Formula & Symmetry & Case & Theory & Remark & Result \\
\hline
ZnInGaO$_4$ (indium gallium zinc oxide) & No. 160 & vanadium-for-Ga substitution, modeled as ordered, net charge +2 per defect, ignoring phonon scattering by free carriers, mean over all directions & r2SCAN + T-matrix and Boltzmann transport & this method missed its lab check on dopants that give free carriers; the defect's scattering is probably a little low; the real, disordered material conducts heat much less well & defect concentration for a 10% reduction in lattice thermal conductivity at room temperature 1.2e+20 per cm³ \\
alpha-quartz silica & - & $\mathrm{N_{O}}$–$\mathrm{B_{Si}}$, charge +1, spin 1/2, about C1 symmetry, nucleus: Si with 3 O at 1.59 to 1.60 Å and 1 N at 1.89 Å, 1.89 Å from the atom with the most spin & r2SCAN on HSE06 geometries & - & ∫(ρ↑ − ρ↓) dV over the atom's Voronoi cell -0.001 electrons \\